DFT results

Formula	Symmetry	Case	Functional	Valence band maximum below the vacuum level [eV]
germanium telluride (GeTe)	-	film with its surfaces parallel to the (11-20) planes, about 8 Å thick, with Sn for the outermost Ge	r²SCAN+rVV10	4.17
Ge3H	-	isolated sheet, with Br for the outermost H	HSE06 hybrid DFT	5.82
Zn2BeS2Se(11-20) surface	P3m1, #156	7.5 Å film	HSE06@PBE	6.62
monoclinic strontium zinc tungstate(0 1 0) surface	-	5.6 Å film	GGA-PBEsol	5.25